DFT results

* trigonal selenium: r²SCAN E − E(P3221) 0.00 meV per atom
* silica (SiO2) [I4_1/amd, tetragonal]: PET-MAD-S 1.6 (machine-learned potential) E − E(P3221) 218.0 meV per atom
* rock-salt mercury telluride [Fm-3m, cubic], R-3m before relaxation: rSCAN (remark: doubtful: it includes the strain energy of another functional's geometry) E − E(P3221) 102.3 meV per atom
* alpha-quartz germanium dioxide [P3_121, trigonal]: SCAN E − E(P3221) 0.00 meV per atom
* tellurium (Te) [C2/m, monoclinic]: PET-MAD-S 1.6 (machine-learned potential) E − E(P3221) 56.14 meV per atom
* sulfur (S) [R-3m, rhombohedral]: GGA-PBE (remark: doubtful: it includes the strain energy of another functional's geometry) E − E(P3221) 483.1 meV per atom